First-principles data

We ran r2SCAN+rVV10 on CsTlY2S4 (P-6m2) and found that its mean phonon frequency (Cs) is 69 cm-1, its mean phonon frequency (Tl) is 44 cm-1, its mean phonon frequency (Y) is 147 cm-1 and its mean phonon frequency (S) is 215 cm-1.